Calculated properties

Calculations on calcium on the aluminum site (Ca_Al) in sapphire (Al2O3) (charge +1, spin 1, about C1 symmetry, nucleus: Al with 6 O at 1.80 to 2.05 Å, 2.0 Å from the atom with the most spin, mean of 2 alike) with HSE06 hybrid DFT yield a quadrupole coupling eQVzz/h of ²⁷Al of 5.21 MHz, a field-gradient asymmetry η of 0.27, a net spin on the atom (in its Voronoi cell) of -0.007 electrons, a net s spin on the atom (in its PAW sphere) of -0.002 electrons, a net p spin on the atom (in its PAW sphere) of -0.003 electrons and a net d spin on the atom (in its PAW sphere) of -0.002 electrons.